First-principles data

Q: What does PBEsol give for a foreign Co atom on the (111) crystal face of cubic Rh (Fm-3m, #225) (surface: vicinal (332) (unreconstructed), step: B (close-packed, triangular microfacet), terrace width: 12.3 Å, line density: 1 Co/8.0 Å of step, site: substitutional Co_Rh in the step edge)?
A: The magnetic moment on the Co atom is 1.9 Bohr magnetons.